Q: What does PBEsol on r²SCAN+rVV10 geometries give for a Pca2_1 ZrO$_2$ (001) slab in vacuum (6 cation layers) (polar axis c, 1×2 cell, with 2 × (OH⁻ added on the positive face and H⁺ added on the negative face), doped with 1 Ce for Zr per 53 Å² cell, dopants in the outermost cation layer at the polarization's positive face) (remark: not checked against measurements)?
A: The ΔE$_{sol}$ per Ce, C1 CeO$_2$ → m-ZrO$_2$ is -0.137 eV per Ce.

Q: What does one-shot HSE06 on r²SCAN+rVV10 orbitals and geometries give for an unsupported ($\bar{1}$11) nanosheet comprising 6 cationic layers of m-Hf$_{0.5}$Zr$_{0.5}$O$_2$ (P21/c) (Hf and Zr in alternate planes, bare, doped with 1 Ce for Hf per 44 Å² cell, dopants in the middle layers) (remark: not checked against measurements)?
A: The ΔE$_{sol}$ per Ce, C1 CeO$_2$ → m-HfO$_2$ is 0.798 eV per Ce.